DFT results

crystal, space group, system, method, density of states within about 0.2 eV of the Fermi energy [states/eV per atom]
W4Mo4Cr, Fmmm, "(010) surface, 4.7 Å film", DFT-PBEsol, 0.982